First-principles data

Sc3TiAu4 (P4/mmm), on the lattice of Sc3TiIr4; r2SCAN; average nearest-neighbor distance: 2.749 Å; mean distance between the Au site and its first-shell neighbors: 2.929 Å
In2SiGeO6 (P31m, no. 157); PBEsol; V/N: 14 Å^3/atom
Lu6WO12 (R-3, no. 148); PBEsol; computed electronic band gap: 2.7 eV
TiCr2 (Fd-3m, no. 227), uniaxial [111] strain of +1%, laterally clamped; HSE06 (remark: without LO-TO splitting); highest optical phonon frequency at Γ: 400 cm^-1
MgCdMo2N4 (P-3m1, no. 164); PBEsol+DMFT; largest persistent d-electron local moment in the paramagnet: 0.000 μB; largest instantaneous d-shell moment m_inst: 1.659 μB
BaCaAuP (F-43m, no. 216); WC; direction-averaged hole mass mh (harmonic mean): 0.246 mₑ; isotropic shear modulus μ (Hill approximation): 18.38 GPa; modulus of elasticity (Hill average): 49.18 GPa; elastic modulus C11: 101.2 GPa; elastic modulus C12: 25.45 GPa
CdAlSbS (R3m, no. 160); HISS; computed electronic band gap: 1.4 eV
Mg2FeH6 (Fm-3m, no. 225), at p = 20 GPa; PET-OMAD-S (machine-learned potential); longitudinal acoustic velocity (polycrystalline average): 9.018 km/s; S-wave velocity of the polycrystalline material: 5.419 km/s; Debye temperature derived from elastic moduli: 988.6 K